Calculations on Na substituting for In in CuAu-ordered CuInS2 (P-4m2) (1 in 8) with HSE (remark: doubtful: it includes the strain energy of another functional's geometry) yield a substitution energy of 1.77 eV.

With N12, we obtain for the point defect Te_{I} (site 3 of 4) in Cl1 Hg1 I2 (P1) (1 in 16) a net spin moment of the cell of 1.002 μB and a largest spin moment on one atom of 0.320 μB.

Calculations on a film, in (110) orientation, of Ru1 V1 (about 13 Å thick, with Co for the outermost Ru) with r²SCAN yield a density of states within about 0.2 eV of the Fermi level of 1.003 states/eV per atom, a spin polarisation near the Fermi level of 23.01 % and a largest spin moment on one atom of 1.565 μB.

Calculations on the Au1 Pt2 Ru1(11-20) surface (R-3m) (4.1 Å film) with GGA-PBEsol yield a density of states within about 0.2 eV of the Fermi level of 1.497 states/eV per atom.

With HSE, we obtain for the point defect Nb_{Ti} in F5 O1 Ti1 Tl3 (P1) (1 in 4) a theoretical widest gap near the Fermi level of 3.171 eV, a theoretical gap between filled and empty levels of 1.468 eV and a net spin moment of the cell of 1 μB.

With PBEsol+DMFT, we obtain for C7 Hf6 Nb1 (R-3m) a largest lasting moment of a d shell in the paramagnet of 0.000 μB and a largest instantaneous moment of a d shell of 1.648 μB.

Calculations on the point defect Ta_{V} (site 2 of 3) in Al1 V5 (C2/m) (1 in 20) with r²SCAN yield a density of states within about 0.4 eV of the Fermi level of 1.014 states/eV per atom.

With rSCAN, we obtain for Ca1 O6 Sr1 Zr2 (Pmn21) (remark: doubtful: it includes the strain energy of another functional's geometry) an energy of mixing from SrZrO3 and CaZrO3 in the Pnma structure of 8.363 meV/atom.

With HISS, we obtain for the Ag1 S3 Sc1 Sn1(010) surface (Cmcm) (6.8 Å film) an electron affinity of 3.22 eV.

Calculations on Ca1 La2 Zn1 (Immm) with HSE yield a theoretical band gap of 0.00 eV.

Calculations on the Al1 Au1(001) surface (P4/nmm) (15.8 Å film) with r²SCAN yield a work function of 4.24 eV.

Calculations on the Cd2 Hg1 Se2 Te1(010) surface (Imm2) (11.1 Å film) with optB86b-vdW yield an ionization energy of 5.39 eV.

Calculations on the neutral point defect v_{Li} in Ir1 Li1 Si1 Ti1 (F-43m) (64-atom cell, from the pure elements) with GGA-PBEsol yield a formation energy of 1.09 eV.

Calculations on the neutral point defect v_{Mg} (site 1 of 3) in Mg5 Y3 (Cmmm) (32-atom cell) with GGA-PBEsol yield a density of states within about 0.4 eV of the Fermi level of 0.911 states/eV per atom.

With r²SCAN+D3(BJ), we obtain for S4 Se2 Sn2 V1 (C2/m) a lattice constant a of 13.40 Å, a lattice constant b of 3.599 Å, a lattice constant c of 8.765 Å, a density of 4.680 g/cm³, a mean distance to the nearest neighbour of 2.500 Å and a β of the conventional cell of 105.4 °.

With r²SCAN, we obtain for Au4 O4 Si1 (P42/n) a bulk modulus of 90 GPa.

With r²SCAN, we obtain for a film, in (0001) orientation, of Mo2 Ti2 V1 (about 14 Å thick (on the ordered crystal's own axes), with Sc for the outermost Ti) a work function of 2.87 eV.

Calculations on Pd2 Sc1 Y1 (Immm) with HSE12s yield a theoretical band gap of 0.00 eV.

Calculations on Ba1 O6 Pt1 Ru1 (P312) with GGA-PBEsol yield a bulk modulus of 96 GPa.

Calculations on the point defect Sc_{La} (7-fold site) in La5 O9 Y1 (P31m) (1 in 10) with GW (G0W0@r²SCAN) yield a theoretical widest gap near the Fermi level of 5.412 eV and a theoretical gap between filled and empty levels of 5.412 eV.

With v2-sregTM, we obtain for the point defect N_{O} in Au1 Bi1 O1 S1 (Cmme) (25% N) a density of states within about 0.4 eV of the Fermi level of 0.217 states/eV per atom.

Calculations on the point defect Sc_{Pb} in beta-PbO2 (P42/mnm) (1 in 8) with GAM (remark: doubtful) yield a substitution energy of -4.38 eV.

With HSE, we obtain for a neutral Ca-on-In antisite in CaIn3 (P63/mmc) (24-atom cell, Ca-rich) (remark: doubtful: it includes the strain energy of another functional's geometry) a formation energy of -0.50 eV.

With HISS, we obtain for the neutral point defect v_{W} (next to 6 Se) in S1 Se7 Ta2 W2 (P3m1) (48-atom cell) a density of states within about 0.4 eV of the Fermi level of 0.350 states/eV per atom.